Calculated properties

According to HSE06, Mg on Al's site next to Zr on Al's site in α-Al2O3 in R-3c (charge -1, spin 1/2, about C1 symmetry, nucleus: Al with 6 O at 1.78 to 2.00 Å, 3.62 Å from the atom with the most spin) has a ²⁷Al quadrupolar coupling constant of -6.60 MHz, an asymmetry parameter of the electric-field-gradient (EFG) tensor of 0.36, a site spin magnetisation (Voronoi-cell integration) of 0.004 electrons, a s-orbital spin population in the atom's PAW sphere of 0.003 electrons, a p-orbital spin population in the atom's PAW sphere of 0.002 electrons and a d-orbital spin population in the atom's PAW sphere of 0.001 electrons.

According to HSE06, a nitrogen–yttrium defect pair (N_i–Y_Al) in aluminum nitride (AlN) (charge +2, spin 1/2, about C1 symmetry, nucleus: Al with 4 N at 1.83 to 2.00 Å, 2.49 Å from the atom with the most spin) has a ²⁷Al quadrupolar coupling constant of 22.6 MHz, an asymmetry parameter of the electric-field-gradient (EFG) tensor of 0.08, a site spin magnetisation (Voronoi-cell integration) of 0.018 electrons, a s-orbital spin population in the atom's PAW sphere of 0.002 electrons, a p-orbital spin population in the atom's PAW sphere of 0.007 electrons and a d-orbital spin population in the atom's PAW sphere of 0.005 electrons.